H-passivated Ge(100)-2×1 surface made up of H–Ge–Ge–H dimers, band of the N-C stretch of CH3 bonded to N (mixed with the C-C stretch of CH3 bonded to C; skeletal bend at Hf bonded to Ge and three N; the lower in wavenumber of 2 such; 3 modes per cell) at the reacting site after the step Ge-H* + Hf(NEtMe)4 → Ge-Hf(NEtMe)3* + HNEtMe, 1.3 nm² cell | r2SCAN+rVV10 (remark: the product may have lower forms) | mean length of the stretching bonds: 1.453 Å | Cartesian force constant between the bond's two atoms (along the bond): 19.2 eV/Å² | share of the named motion in the band: 32 %
(101) surface of α-cristobalite SiO₂ with 4.9 Q³ silanols/nm², band of the O-H stretch of OH bonded to Si (3 modes per cell) at the reacting site before the step O-H* + HfBr4 → O-HfBr3* + HBr, 1.6 nm² cell | rev-vdW-DF2 | mean length of the stretching bonds: 0.976 Å
bare GaAs(110), band of the Hf-Cl stretch of Cl bonded to Hf (the lower in wavenumber of 2 such; 2 modes per cell) at the reacting site after the step HfCl4 → HfCl3* + Cl*, 1.4 nm² cell | r2SCAN+rVV10 (remark: the product may have lower forms) | mean length of the stretching bonds: 2.325 Å | Cartesian force constant between the bond's two atoms (along the bond): 14.0 eV/Å²
β-Si₃N₄(0001) with 6.0 NH₂/nm² and 6.0 NH/nm², band of the antisymmetric N-H stretch of hydrogen-bonded NH2 bonded to Si (the higher in wavenumber of 2 such; one mode per cell) at the reacting site after the step N-MoF5* + N2H4 → N-MoF4(NHNH2)* + HF (earlier: MoF6 binds at N-H and loses F as HF; one surface proton had also moved), 1.5 nm² cell | rev-vdW-DF2 (remark: the product may have lower forms) | mean length of the stretching bonds: 1.015 Å
hydroxylated monoclinic HfO₂(-111) with terminal and bridging OH densities of 2.3 and 2.3 nm⁻² respectively, band of the symmetric Si-C stretch of CH3 bonded to Si (one mode per cell) at the reacting site after the step O-H* + SiMe3Cl → O-SiMe3* + HCl, 1.3 nm² cell | PBEsol (remark: the product may have lower forms) | mean length of the stretching bonds: 1.876 Å
amorphous Al₂O₃ with a surface F coverage of 7.2 nm⁻², band of the Al-F stretch of F bonded to Al (the lower in wavenumber of 2 such; 2 modes per cell), 1.1 nm² cell | r2SCAN+rVV10 (remark: one small patch, and a learned potential made the glass) | mean length of the stretching bonds: 1.658 Å | Cartesian force constant between the bond's two atoms (along the bond): 25.5 eV/Å²
Si(100)-(2×1), with one NH2 and one H on each dimer, and every NH2 on the same side of the row, band of the N-H stretch of weakly hydrogen-bonded NH bonded to Mo and Si (one mode per cell) at the reacting site after the step N-H* + MoO2Cl2 → N-MoO2Cl* + HCl, 1.2 nm² cell | PBEsol (remark: the product may have lower forms) | mean length of the stretching bonds: 1.062 Å
clean GaN(0001)-2×2 with Ga adatoms, band of the O-H stretch of OH bonded to Ga (one mode per cell) at the reacting site after the step H2O(g) → OH* + H* (at an adatom and the nearest rest atom (bare Ga and bare Ga)), 1.0 nm² cell | PBEsol (remark: the product may have lower forms) | mean length of the stretching bonds: 0.976 Å
fluorinated wurtzite ZnO(0001), with 5.6 bridging F per nm², band of the symmetric Zn-F stretch of F bonded to three Zn (mixed with the motion of the slab's own bonds; 6 modes per cell), 1.1 nm² cell | PBEsol (remark: the slab has an unscreened polarization field) | mean length of the stretching bonds: 2.142 Å